r2SCAN+U run on melilite-type Ba₂MnSi₂O₇, T = 300 K finished: lattice thermal conductivity within one 100 nm grain (a) = 1.8 W/(m K), lattice thermal conductivity within one 100 nm grain (b) = 1.8 W/(m K), lattice thermal conductivity within one 100 nm grain (c) = 1.5 W/(m K)
DFT (r2SCAN) run on CoGa₂Se₄ (space group #82) finished: mean on site force constant (Co) = 129 N/m, mean on site force constant (Ga) = 152 N/m, mean on site force constant (Se) = 133 N/m
DFT (r2SCAN) run on monoclinic silver antimony sulfide (space group #15) finished: isochoric specific heat at 298 K = 0.318 J/(g K)
DFT (r2SCAN) run on tetragonal BaNi₂As₂ (space group #139) finished: percent change of axes for 1 percent of volume (a) = 0.28, percent change of axes for 1 percent of volume (c) = 0.45
HSE06 + spin-orbit coupling run on Sr2ZnSbP (space group P21/m), electrons finished: Seebeck coefficient at 900 K (doping 1e+18 per cm³) = -541 μV/K, Seebeck coefficient at 900 K (doping 1e+19 per cm³) = -494 μV/K, Seebeck coefficient at 900 K (doping 1e+20 per cm³) = -300 μV/K, Seebeck coefficient at 900 K (doping 1e+21 per cm³) = -121 μV/K
r2SCAN+rVV10 run on ordered Cd₀.₂₅Zn₀.₇₅Te (space group #215) finished: isochoric specific heat at 298 K = 0.236 J/(g K)
DFT (r2SCAN) run on Pb₄Zr₂Ta₂O₁₃ (space group #1) (remark: without LO-TO splitting) finished: highest zone-center phonon frequency = 861 cm⁻¹
r2SCAN+rVV10 run on Rb₂CoSe₂ (space group #72) finished: formation energy = -0.98 eV per atom
HSE06 + spin-orbit coupling run on BaSrTiO₄ (space group #107), electron transport finished: Seebeck coefficient at 300 K (doping 1e+18 per cm³) = -540 μV/K, Seebeck coefficient at 300 K (doping 1e+19 per cm³) = -342 μV/K, Seebeck coefficient at 300 K (doping 1e+20 per cm³) = -146 μV/K, Seebeck coefficient at 300 K (doping 1e+21 per cm³) = -20 μV/K
r2SCAN + spin-orbit coupling run on Ag₂CdSiTe₃Se (space group #8), electron transport (remark: The undoped crystal's own electrons and holes change the coefficient by 10 μV/K or more up to 10¹⁸ per cm³ at 900 K, and the second set's often at heavier doping and lower temperature too. Those values hang on the gap, and on giving electrons and holes the same relaxation time. r2SCAN usually makes a gap too narrow. HSE06 gives these bands a gap of 1.01 eV) finished: Seebeck coefficient at 300 K (doping 1e+18 per cm³) = -216 μV/K, Seebeck coefficient at 300 K (doping 1e+19 per cm³) = -77 μV/K, Seebeck coefficient at 300 K (doping 1e+20 per cm³) = -45 μV/K
r2SCAN + spin-orbit coupling run on ordered CuGaTe₀.₅Se₁.₅ (space group #5) (remark: The undoped crystal's own electrons and holes change the coefficient by 10 μV/K or more up to 10¹⁸ per cm³ at 600 K and up to 10¹⁹ at 900 K, and the second set's often at heavier doping and lower temperature too. Those values, of which some even have their sign reversed, hang on the gap, and on giving electrons and holes the same relaxation time. r2SCAN usually makes a gap too narrow. HSE06 gives these bands a gap of 1.22 eV) finished: undoped conductivity over relaxation time (300 K) = 4.7e-05 ×10¹⁸ per Ω m s, undoped conductivity over relaxation time (600 K) = 0.022 ×10¹⁸ per Ω m s, undoped conductivity over relaxation time (900 K) = 0.22 ×10¹⁸ per Ω m s
HSE06 + spin-orbit coupling run on Cu2CrS4 (space group I-42m) finished: undoped conductivity over relaxation time (600 K) = 0.00017 ×10¹⁸ per Ω m s, undoped conductivity over relaxation time (900 K) = 0.013 ×10¹⁸ per Ω m s